Within r2SCAN, a neutral B interstitial in BaRu2BP in I4mm (25-atom cell, from the pure elements) is found to have a defect formation energy of 1.99 eV.
A sheet of CaPb<sub>2</sub>Br<sub>6</sub> was studied in PBEsol, where its electron affinity equals 3.84 eV.
A neutral W vacancy (12-fold site) in NbW3 in P42/mmc (32-atom cell) was studied in r2SCAN+D3(BJ), where its density of states within about 0.4 eV of the Fermi level equals 0.628 states/eV per atom.
The point defect Ta<sub>Ti</sub> in delta′-dititanium nitride (site fraction 1/20) was studied in r2SCAN+SOC, where its density of states within about 0.4 eV of the Fermi level equals 0.465 states/eV per atom.
Within r2SCAN, ZrNbTe4 in C2/m is found to have a density of states within about 0.2 eV of the Fermi level of 0.528 states/eV per atom.
Within rev-vdW-DF2, a neutral Cu vacancy (site 1 of 4) in AgCu3In in P-1 (30-atom cell) is found to have a density of states within about 0.4 eV of the Fermi level of 0.310 states/eV per atom.
Within HSE06, Rb<sub>2</sub>NiCl<sub>5</sub> in I4mm is found to have a largest spin moment on one atom of 0.825 μB.
Within r2SCAN, the point defect Au<sub>Si</sub> (site 2 of 2) in 4H-carborundum in P6<sub>3</sub>mc (site fraction 1/16) is found to have a substitution energy of 6.30 eV.
the (001) ordered Mg<sub>0.2</sub>Cd<sub>0.8</sub>O surface in I4/m (thickness t = 9.2 Å) was studied in HSE12, where its electron affinity equals 3.70 eV.
Within r2SCAN+D3(BJ), the (100) Au<sub>2</sub>Ag surface in Cmcm (thickness t = 8.2 Å) is found to have a work function of 4.69 eV.
Within r2SCAN+rVV10, Mg<sub>3</sub>Sc<sub>2</sub>Co<sub>2</sub> in P2/m is found to have a density of states within about 0.4 eV of the Fermi level of 0.687 states/eV per atom.
A sheet of Sb<sub>6</sub>SSe<sub>3</sub>Te<sub>5</sub> in Cm (2-layer) was studied in r2SCAN+D4 (remark: doubtful), where its ionization energy equals 5.01 eV.
W<sub>4</sub>Ru<sub>6</sub>NiPt in P1 was studied in MACE-MPA-0 (machine-learned potential), where its bulk modulus equals 258 GPa.
Within HSE06, the point defect As<sub>O</sub> (site 2 of 2) in jimboite (Mn<sub>3</sub>B<sub>2</sub>O<sub>6</sub>) (site fraction 1/24) (remark: not the ground state) is found to have a substitution energy of 6.42 eV.
The point defect In<sub>Mg</sub> in MgLa<sub>2</sub>Cu<sub>4</sub>Si<sub>3</sub> in P-4m2 (site fraction 1/4) was studied in r2SCAN, where its substitution energy equals -0.37 eV.
Within r2SCAN, K2ScInO4 in P2/m is found to have a volume of 14.2 Å³/atom.
the (101) TiPtAu surface in P4/nmm (thickness t = 9.3 Å) was studied in PBEsol, where its density of states within about 0.2 eV of the Fermi level equals 0.730 states/eV per atom.
The (110) surface of Sr2AgBi in Fm-3m (11.2 Å film) was studied in HSE12s, where its electron affinity equals 2.82 eV.
Within r2SCAN, a (11-20) film of HfAgZn (roughly 9 Å in thickness, outermost Ag sites occupied by Mg) is found to have a work function of 4.41 eV.
Within SevenNet-0 (machine-learned potential), V<sub>5</sub>FeC<sub>2</sub> in Pmn2<sub>1</sub> is found to have a shear modulus (Hill average) of 56.87 GPa, a Young's modulus (Hill average) of 157.8 GPa, a highest zone-centre vibration of the computed cell of 575.2 cm⁻¹, an energy of mixing from V3C and Fe3C in the Pnma structure of -29.04 meV/atom, a Poisson's ratio (Hill average) of 0.387 and a longitudinal speed of sound in a polycrystal of 6.893 km/s.
Within LDA, As substituting for Sn in Ti5Sn3 in P63/mcm (1 in 12) is found to have a density of states within about 0.4 eV of the Fermi level of 0.941 states/eV per atom.
the (101) Zr<sub>2</sub>Ge surface in I4/mcm (thickness t = 8.3 Å) was studied in PBEsol, where its work function equals 3.51 eV.
A (101) film of Ti<sub>3</sub>Ir<sub>2</sub>Pt (thickness ≈ 11 Å, indexed as {301} in the underlying tetragonal cell) was studied in PBEsol, where its work function equals 4.27 eV.
The point defect Se<sub>P</sub> (site 3 of 4) in Hf<sub>4</sub>Ni<sub>3</sub>P<sub>8</sub> in P-4m2 (dopant: Se, 6.25%) was studied in HSE06, where its density of states within about 0.4 eV of the Fermi level equals 0.261 states/eV per atom.